Task: estimate the r2SCAN+rVV10 result for a (010)-oriented surface of monoclinic ZnB2Se4 (Pc, monoclinic).
Answer: surface energy per unit area 0.44 J m-2